Calculated properties

Within PBEsol ΔSCF on r2SCAN geometries, Be on Al's site next to Sc on Al's site in wurtzite AlN (P63mc) (charge -1, atom: N with 1 Be at 1.78 Å, 2 Al at 1.84 Å and 1 Sc at 2.01 Å, 1.8 Å from the defect) (remark: such values missed their lab check) is found to have a core-level N 1s binding-energy shift (relative to the perfect crystal) of -1.28 eV.
Within r2SCAN ΔSCF on HSE06 geometries, an N atom (bonded to 4 Ga at 1.88 to 2.04 Å; 1.9 Å from the defect's centre; 1.5 Å into the GaN from the interface at the Ga face (0001) of GaN) at a Ga dangling bond (backed by three N) (charge +1; 1.2 Å into the GaN from the interface at the Ga face (0001) of GaN) in a stack of GaN(0001)–HfO2 interface structure (remark: atoms' shifts narrowly missed their lab check; one small model of the interface) is found to have a core-level N 1s binding-energy shift (relative to the mean line inside the GaN without the defect) of 0.79 eV.
An N atom (bonded to 1 N at 1.52 Å, 2 Si at 1.90 to 1.92 Å and 1 Ga at 2.14 Å; 0.0 Å from the defect's centre; 1.4 Å into the amorphous Si3N4 from the interface at the Ga face (0001) of GaN) at an N dangling bond (backed by two Si and one Ga) (charge +1; 1.4 Å into the amorphous Si3N4 from the interface at the Ga face (0001) of GaN) in a stack of slab of GaN with Si3N4-covered polar faces was studied in r2SCAN ΔSCF on HSE06 geometries (remark: atoms' shifts narrowly missed their lab check; one small model of the interface), where its core-level N 1s binding-energy shift (relative to the same atom without the defect) equals 1.82 eV.
Within PBEsol ΔSCF on HSE06 geometries, an N atom (bonded to 3 Ga at 1.87 to 1.94 Å and 1 Ge at 2.03 Å; bonded to the added Ge; 1.6 Å into the GaN from the interface at the Ga face (0001) of GaN) at a Ga dangling bond (backed by three N) with Ge in place of the Ga (charge 0; 0.4 Å into the GaN from the interface at the Ga face (0001) of GaN) in a stack of SiO2 on the polar faces of GaN (remark: atoms' shifts narrowly missed their lab check; one small model of the interface) is found to have a core-level N 1s binding-energy shift (relative to the same atom without the defect) of -0.06 eV, an initial-state part of the N 1s shift (relative to the same atom without the defect) of 0.09 eV and a final-state (screening) part of the N 1s shift (relative to the same atom without the defect) of -0.15 eV.
An N atom (in C12H29N3Ta; bonded to C and Ta) of the adsorbed product of the step O-H* + Ta(NtBu)(NEt2)3 → O-Ta(NtBu)(NEt2)2* + HNEt2 on a-Ta2O5 (4.7 OH/nm²) (adsorbed at a surface density of 0.79 × 10¹⁴ per cm²) was studied in r2SCAN ΔSCF on r2SCAN+rVV10 geometries (remark: not checked against measurements; one small patch, and a learned potential made the glass; the surface is metastable, as it has a lower form; the product may have lower forms), where its core-level N 1s binding-energy shift (relative to N bonded to C and Ta in gaseous Ta(NtBu)(NEt2)3) equals -1.13 eV, its initial-state part of the N 1s shift (relative to N bonded to C and Ta in gaseous Ta(NtBu)(NEt2)3) equals -0.29 eV and its final-state (screening) part of the N 1s shift (relative to N bonded to C and Ta in gaseous Ta(NtBu)(NEt2)3) equals -0.84 eV.
An N atom (bonded to 2 C and Zr, and to Si of the surface) of intact adsorbed ZrCp(NMe2)3 on a-Si3N4 with 4.3 NH2 sites and 4.3 NH sites per nm² of surface (adsorbed at a surface density of 0.86 × 10¹⁴ per cm²) was studied in r2SCAN ΔSCF on r2SCAN+rVV10 geometries (remark: not checked against measurements; one small patch, and a learned potential made the glass; the surface is metastable, as it has a lower form; partly dissociated, with a bond stretched by over 18%; a bond of the surface opens), where its core-level N 1s binding-energy shift (relative to N bonded to 2 C and Zr in gaseous ZrCp(NMe2)3, a mean over 3 such atoms) equals 0.66 eV, its initial-state part of the N 1s shift (relative to N bonded to 2 C and Zr in gaseous ZrCp(NMe2)3, a mean over 3 such atoms) equals 1.46 eV and its final-state (screening) part of the N 1s shift (relative to N bonded to 2 C and Zr in gaseous ZrCp(NMe2)3, a mean over 3 such atoms) equals -0.80 eV.
An N atom (bonded to 2 Si at 1.70 to 1.73 Å and 1 Ga at 1.86 Å; 2.9 Å from the defect's centre; 1.1 Å into the amorphous Si3N4 from the interface at the metal face (0001) of Al0.25Ga0.75N) at an N dangling bond (backed by two Si and one Al) with Se in place of the N (charge 0; 1.4 Å into the amorphous Si3N4 from the interface at the metal face (0001) of Al0.25Ga0.75N) in a stack of slab of Al0.25Ga0.75N with Si3N4-covered polar faces was studied in HSE06 ΔSCF (remark: atoms' shifts narrowly missed their lab check; one small model of the interface; includes this model's interface dipole), where its core-level N 1s binding-energy shift (relative to the mean line inside the Al0.25Ga0.75N without the defect) equals -0.63 eV.
Within PBEsol ΔSCF on r2SCAN+rVV10 geometries, an N atom (bonded to 2 C and Si, and to Mo of the surface; one of 2 alike) of intact adsorbed SiH2(NEt2)2 on adsorbate-free Mo (110) facet (adsorbed at a surface density of 0.65 × 10¹⁴ per cm²) (remark: not checked against measurements; at best metastable, as a reacted form is lower) is found to have a core-level N 1s binding-energy shift (relative to N bonded to 2 C and Si in gaseous SiH2(NEt2)2, after adding the adsorbate-free surface's work function) of -0.04 eV.
An N atom (in C4H12NSi; bonded to 2 C and Si, and to Hf of the surface) of the adsorbed product of the step O-H* + SiH2(NEt2)2 → O-SiH2(NEt2)* + HNEt2 on hydroxylated monoclinic HfO2(-111) surface (2.3 terminal OH/nm², 2.3 bridging OH/nm²) (adsorbed at a surface density of 0.76 × 10¹⁴ per cm²) was studied in HSE06 ΔSCF on r2SCAN+rVV10 geometries (remark: not checked against measurements; the product may have lower forms), where its core-level N 1s binding-energy shift (relative to N bonded to 2 C and Si in gaseous SiH2(NEt2)2) equals 0.27 eV.
Within HSE06 ΔSCF on r2SCAN geometries, nitrogen substituting for oxygen paired with fluorine substituting for oxygen in bixbyite Y2O3 (charge 0, atom: N with 4 Y at 2.20 to 2.27 Å, part of the defect) (remark: such values missed their lab check) is found to have a core-level N 1s binding-energy shift (relative to N on O's site at charge -1) of 0.42 eV.
An N atom (bonded to H, C and Si) of intact adsorbed SiH2(NHtBu)2 on amorphous InGaZnO4 with 6.9 OH per nm² (coverage 0.43 per nm²) was studied in HSE06 ΔSCF on r2SCAN+rVV10 geometries (remark: not checked against measurements; one small patch, and a learned potential made the glass; the surface is metastable, as it has a lower form; a bond of the surface opens), where its core-level N 1s binding-energy shift (relative to N bonded to H, C and Si in gaseous SiH2(NHtBu)2) equals -1.09 eV.
Within PBEsol ΔSCF on r2SCAN geometries, an N atom (bonded to 6 Ti at 2.13 to 2.17 Å; 3.0 Å from the defect's centre; 3.5 Å into the electrode from the electrode's outer plane that the polarization points away from) at an N vacancy (3.5 Å into the electrode from the electrode's outer plane that the polarization points towards) in a stack of TiN(111)/o-Hf0.5Zr0.5O2/TiN(111) capacitor with 5.6 excess O atoms/nm² (remark: atoms' shifts narrowly missed their lab check; one small model of the interface; the oxide has a head-to-head domain wall) is found to have a core-level N 1s binding-energy shift (relative to the same atom without the defect) of 0.08 eV, an initial-state part of the N 1s shift (relative to the same atom without the defect) of 0.06 eV and a final-state (screening) part of the N 1s shift (relative to the same atom without the defect) of 0.02 eV.